- ZnBeSe2 (Pna2_1, No. 33): r²SCAN static relative permittivity 8.6
- In2Se3 (Cc, No. 9), absolute temperature 600 K: r²SCAN+rVV10 cutoff frequency for 50% of the phonon heat transport in 100 nm grains 29 cm^-1, cutoff frequency for 90% of the phonon heat transport in 100 nm grains 70 cm^-1
- La2Hf2O5Te2 (I4/mmm, No. 139): r²SCAN+rVV10 vibrational Helmholtz energy A_vib at 50 K 46 meV per atom, vibrational Helmholtz energy A_vib at 100 K 43 meV per atom, vibrational Helmholtz energy A_vib at 200 K 27 meV per atom, vibrational Helmholtz energy A_vib at 298 K 2 meV per atom, vibrational Helmholtz energy A_vib at 600 K -114 meV per atom, vibrational Helmholtz energy A_vib at 1000 K -326 meV per atom
- ZnSe (R3m): r²SCAN computed direct gap E_g^dir 1.88 eV [measured: ZnSe (F-43m): band gap 2.7 eV (p-type)]